Calculated properties

formula & symmetry & case & experimental value & functional & calculated band gap Eg [eV] \\
\hline
CsK3Br4 & Im-3m & - & - & r²SCAN & 4.53 \\
InAlN2 & P3m1 & - & Al0.5In0.5N (alloy, wurtzite, P63mc): optical gap = 2.56 eV (film, sputtered on sapphire, degenerate n-type 10^20-10^21 cm-3, Burstein-Moss shifted) & HSE06@PBE & 1.92 \\
orthorhombic Ca3NAs & - & (0 0 1) face, film thickness 6.6 Å & - & HSE06@PBE & 1.13 \\
InGaAl2P4 & Cm & - & - & PBE & 1.56 \\